Calculated properties

With r2SCAN+rVV10, we obtain for Cs2KTe3 in Cmcm a light transmittance τv of a 10 nm layer of 86 %.

Calculations on CrCsP₂S₇ in C2, #5 (evaluated at temperature T = 600 K) with r2SCAN meta-GGA yield a κ-weighted median phonon speed of 1.4 km/s.

With r2SCAN+rVV10 with HSE06 band edges, we obtain for Gd on Ag's site in BaAgScSe3 in P21/m (in the growth that favours it most) (remark: further charges may be stable) a formation energy at the VBM for charge state +2 of 1.85 eV.

With r2SCAN meta-GGA, we obtain for La₃Pt₂Si₄Zn₂ in Immm, #71 a Vzz at the Pt nucleus of 41.2 ×10²¹ V/m² and a (Vxx − Vyy)/Vzz at the Pt site of 0.12.

Calculations on Br₆CrRb₂ in Fm-3m, #225 with r2SCAN meta-GGA yield a paramagnetic Curie–Weiss temperature of 31 K.

With r2SCAN meta-GGA, we obtain for NbNiPt₅ in P4/mmm, #123 a magnetic ordering (Curie) temperature of 195 K, a molecular-field ordering temperature of 289 K and a paramagnetic Curie–Weiss temperature of 289 K.

With HSE06+SOC, we obtain for holes in K2PtTe2 in Immm a maximum PF/τ at 300 K of 13 ×10¹⁰ W/(m K² s), a maximum PF/τ at 600 K of 29 ×10¹⁰ W/(m K² s) and a maximum PF/τ at 900 K of 54 ×10¹⁰ W/(m K² s).

With G₀W₀@HSE06, we obtain for Ag3VO4 in C2/c (on the r2SCAN structure) a theoretical bandgap of 2.70 eV.

Calculations on CoLaSi in P4/nmm, #129 with r2SCAN meta-GGA (remark: With all its spins parallel, the crystal lies 3.3 meV per spin above this order in r2SCAN+rVV10, which is far less than in the model. So its spins don't follow the model, and none of these values can be relied on) yield a paramagnetic Curie–Weiss temperature of -46 K.

Calculations on LaMg₄Y₃ in P4/mmm, #123 with r2SCAN meta-GGA yield a Vzz at the La nucleus of -1.19 ×10²¹ V/m², a (Vxx − Vyy)/Vzz at the La site of 0.00, a magnitude of CQ(La) of 5.91 MHz and a highest NQR transition frequency for La of 1.27 MHz.

With r2SCAN+SOC, we obtain for FeRuY in Imma, #74 a m_orb(Fe) for M ∥ a of 0.059 μB, a m_orb(Ru) for M ∥ a of 0.019 μB, an orbital magnetic moment of iron with spins along c of 0.057 μB and an orbital magnetic moment of ruthenium with spins along c of 0.030 μB.

Calculations on PtAuSbO6 in C2/c with r2SCAN meta-GGA yield an energy offset between the first and second valence bands of 0.00 eV.